Simulation summary

We ran r2SCAN on hexagonal Pd3Ti3GeSi2 (P-62m) and found that its unscreened plasma energy of free electrons is 1.59 eV, its least unscreened plasma energy over polarisations is 1.33 eV, its lowest plasmon is 17.94 eV, its sunlight absorbed by an opaque piece is 45 %, its daylight through a 10 nm film is 24 % and its width of hyperbolic range is 0.00 eV.